Simulation summary

- NiAlAsSe (space group P3m1): r2SCAN+rVV10 mass density 5.42 g/cc, formation energy with respect to competing phases 64 meV/atom, cohesive energy per atom 4.19 eV per atom, DOS at the Fermi level 0.26 per eV per atom
- MnAuNbS4 (space group P3m1): r2SCAN+rVV10 mass density 6.04 g/cc, formation energy with respect to competing phases 24 meV/atom, cohesive energy per atom 4.63 eV per atom, DOS at the Fermi level 0.39 per eV per atom
- (010) O5 Rh1 Sr2 surface (space group Pna21): DFT-r2SCAN E_vac − E_VBM 4.35 eV
- Li2CuNbS4 (space group I-4): DFT-HSE06 computed lowest direct bandgap 2.21 eV
- (031) Ag1 F1 N1 O3 Rb1 surface (space group Pnn2): DFT-r2SCAN (remark: may be polar) E_surf 0.27 J/m²
- C3 Sb4 (space group P321): r2SCAN+rVV10 average volume per atom 21.5 Å³/atom
- Ga1 In1 N4 Zn3 (space group P-43m): DFT-r2SCAN formation enthalpy 0.11 eV per atom
- (101) Mg1 Na2 Pb1 surface (space group P4/nmm): DFT-r2SCAN E_surf 0.35 J/m²